DFT results

* amorphous InGaZnO4 with 6.9 OH per nm², band of the O-H stretch of weakly hydrogen-bonded OH bonded to two Zn (one mode per cell) at the reacting site after the step O-H* + MoO2Cl2 → O-MoO2Cl* + HCl, 1.2 nm² cell: r²SCAN+rVV10 (remark: one small patch, and a learned potential made the glass; the product may have lower forms) d_avg of the bonds involved in the stretching mode 0.966 angstrom, Cartesian force constant of the bonded pair projected onto the bond axis 47.6 eV/Å², H···Cl H-bond distance 2.46 angstrom